First-principles data

At the PBEsol ΔSCF on r²SCAN+rVV10 geometries level, a surface Hf atom (bonded to 7 O, and to O of the adsorbate; 3.7 Å below the adsorbate-free surface's top heavy atom) beside reacted HCOOH (split into CHO2 (on Hf) and H (on O)) on OH-terminated amorphous HfO2 (6.7 OH nm⁻²) (adsorbed at a surface density of 0.84 × 10¹⁴ per cm²) (remark: its lab check passed, but had no case like this; one small patch, and a learned potential made the glass; other products may be lower; less sure for a transition metal in a compound) shows a hafnium 4f7/2 core-electron binding energy shift (ΔCEBE) from the same level in the substrate of 0.39 eV.